Computed values

According to r2SCAN, NaNbO2F2 in P21/c (at 300 K) has a median speed of heat-carrying phonons along the highest-κ direction of 2.3 km/s and a median lifetime of phonons carrying heat along the best-conducting direction of 3.1 ps.
According to r²SCAN+U, MnMgTeO6 in P-31c (at 600 K) has a lattice thermal conductivity along the a axis of 7.6 W/(m K), a κ_lat (b axis) of 7.6 W/(m K) and a c-axis phonon thermal conductivity kph of 3.1 W/(m K).
According to r2SCAN, ZnCu2O4 in Fd-3m has a Cu RMS displacement per axis at 298 K of 0.060 Å, a Zn RMS displacement per axis at 298 K of 0.073 Å and an O RMS displacement per axis at 298 K of 0.070 Å.
At the r2SCAN level, BaBi2Ga2O7 in C2 shows a refractive index with the optical electric field at polar angle 3° from the z-axis and azimuthal angle 180° from the x-axis of 1.811, an index of refraction for b-polarized light of 1.971 and a refractive index with the optical electric field at polar angle 87° from the z-axis and azimuthal angle 0° from the x-axis of 1.980.